{"compound": "Zr-doped β-Ga2O3 (C2/m, 8.33% of Ga sites substituted, 3.2×10²¹ cm⁻³)", "system": "periodic array of neutral dopants, site beside 6 O, at the undoped r2SCAN lattice, site symmetry m", "method": "r2SCAN", "remark": "not checked against measurements", "average bond length around Zr [Å]": 2.095, "distance from Zr to its closest neighboring atom [Å]": 2.011, "max. Zr NN distance [Å]": 2.197, "Zr displacement from the substitutional site [Å]": 0.19, "mean radius R1 of the replaced atom's first coordination shell in the dopant-free host [Å]": 1.998}
{"compound": "InGaZnO4 (R3m) with Zr on 11.1% of the Ga sites (1.4×10²¹ cm⁻³)", "system": "crystal with Ga and Zn in separate layers, periodic array of neutral dopants, at the undoped r2SCAN lattice, site symmetry m", "method": "r2SCAN", "remark": "not checked against measurements; the cell's shape limits the site symmetry", "average bond length around Zr [Å]": 2.019, "distance from Zr to its closest neighboring atom [Å]": 1.985, "max. Zr NN distance [Å]": 2.074, "Zr displacement from the substitutional site [Å]": 0.02, "mean radius R1 of the replaced atom's first coordination shell in the dopant-free host [Å]": 1.932}
{"compound": "ZnO (P63mc) with Zr on 1.39% of the Zn sites (5.9×10²⁰ cm⁻³)", "system": "periodic array of neutral dopants, at the undoped r2SCAN lattice, site symmetry 3m", "method": "r2SCAN", "remark": "not checked against measurements", "average bond length around Zr [Å]": 1.985, "distance from Zr to its closest neighboring atom [Å]": 1.983, "max. Zr NN distance [Å]": 1.992, "Zr displacement from the substitutional site [Å]": 0.11, "mean radius R1 of the replaced atom's first coordination shell in the dopant-free host [Å]": 1.973}